Calculated properties

When the first transition state in the aqueous cleavage of the Si-N bond of Si(SiH3)3-NHSiH3 (a cluster model of silicon-rich nitride) by OH⁻ (3 further explicit waters, etchant at 1 mol/L, associative path; at this point: Si-O forms) is calculated with B3LYP-D4/C-PCM, the Si(central)–N(leaving) bond length is 1.744 Å, the absolute value of the imaginary frequency is 103 1/cm, the incipient Si–O bond length is 2.391 Å and the bond angle between the attacking and departing groups is 80 deg.

When the first intermediate in the NH3-assisted hydrolysis of the Si-N bond of the silicon nitride cluster model Si(NHSiH3)(OH)2-NHSiH3 in aqueous solution (3 further explicit waters, etchant at 1 mol/L, associative path; at this point: adduct) is calculated with B3LYP-D4/C-PCM, the Si(central)–N(leaving) bond length is 1.774 Å.

We ran ωB97X-D3(BJ) on the transition state of the gas-phase ligand exchange W((CH3)3CN)2(N(CH3)2)2 + Si2H6 → WH((CH3)3CN)2(N(CH3)2) + CH3N(CH3)SiH2SiH3 (singlet reaction channel) and found that its d(Si–N) of the forming bond is 1.97 Å and its Mayer bond order of the developing silicon–nitrogen bond is 0.60.

When the second transition state in the aqueous cleavage of the Si-N bond of SiF2-NH in the ring SiF2NH(SiH2NH)3 (a cluster model of silicon nitride) by acid hydrolysis with H3O⁺ (3 further explicit waters, etchant at 1 mol/L, associative path; at this point: H transfer) is calculated with B3LYP-D4/C-PCM, the Si(central)–N(leaving) bond length is 1.867 Å and the absolute value of the imaginary frequency is 476 1/cm.

When the third transition state in the aqueous cleavage of the Si-N bond of Si(NHSiH3)(NH2)2-NHSiH3 (a cluster model of silicon nitride) by HF with HCl (3 further explicit waters, etchant at 1 mol/L, its parts already together, associative path; at this point: 2 H transfers) is calculated with B3LYP-D4/C-PCM, the Si(central)–N(leaving) bond length is 1.887 Å and the absolute value of the imaginary frequency is 1265 1/cm.

We ran B3LYP-D4/C-PCM on the first intermediate on the Si–N cleavage pathway for H2F3⁻ attack on the SiN_x model cluster Si(NH2)2(OH)-NH2 in water (3 further explicit waters, etchant at 1 mol/L, associative path; at this point: adduct) and found that its Si(central)–N(leaving) bond length is 1.719 Å, its d(Si–F) of the new bond is 1.718 Å and its entering group–reaction centre–leaving group bond angle is 92 deg.

We ran B3LYP-D4/C-PCM on the transition state in the aqueous cleavage of the Si-N bond of Si(OH)3-NHSiH3 (a cluster model of silicon nitride) by water (no further explicit waters, etchant at 1 mol/L, direct path with no adduct; at this point: Si-O forms and Si-N breaks) and found that its Si(central)–N(leaving) bond length is 2.576 Å, its absolute value of the imaginary frequency is 80 1/cm, its incipient Si–O bond length is 1.910 Å and its bond angle between the attacking and departing groups is 171 deg.

When the second transition state in the aqueous cleavage of the Si-N bond of Si(NHSiH3)(OH)2-NHSiH3 (a cluster model of silicon nitride) by H2F3⁻ (3 further explicit waters, etchant at 1 mol/L, associative path; at this point: Si-N breaks) is calculated with B3LYP-D4/C-PCM, the Si(central)–N(leaving) bond length is 2.860 Å and the absolute value of the imaginary frequency is 53 1/cm.

We ran B3LYP-D4/C-PCM on the fourth transition state in the aqueous cleavage of the Si-N bond of SiF3-NHSiH3 (a cluster model of silicon nitride) by H3PO4 (4 further explicit waters, etchant at 1 mol/L, associative path; at this point: H transfer) and found that its Si(central)–N(leaving) bond length is 1.955 Å and its absolute value of the imaginary frequency is 734 1/cm.

When the fourth transition state in the aqueous cleavage of the Si-N bond of Si(OH)F2-NHSiH3 (a cluster model of silicon nitride) by F⁻ with NH4⁺ (3 further explicit waters, etchant at 1 mol/L, its parts already together, associative path; at this point: Si-N breaks) is calculated with B3LYP-D4/C-PCM, the Si(central)–N(leaving) bond length is 2.318 Å and the absolute value of the imaginary frequency is 171 1/cm.

We ran B3LYP-D4/C-PCM on the second reaction intermediate for Si–N bond cleavage by H3PO4 in the silicon nitride cluster model SiF3-N(SiH3)2 in aqueous solution (4 further explicit waters, etchant at 1 mol/L, associative path; at this point: adduct) and found that its Si(central)–N(leaving) bond length is 1.957 Å, its d(Si–O) of the new bond is 1.652 Å and its entering group–reaction centre–leaving group bond angle is 87 deg.

When the fifth transition state in the aqueous cleavage of the Si-N bond of Si(NH2)F2-N(SiH3)2 (a cluster model of silicon nitride) by water (helped by NH3) (3 further explicit waters, etchant at 1 mol/L, associative path; at this point: H transfer) is calculated with B3LYP-D4/C-PCM, the Si(central)–N(leaving) bond length is 1.834 Å and the absolute value of the imaginary frequency is 455 1/cm.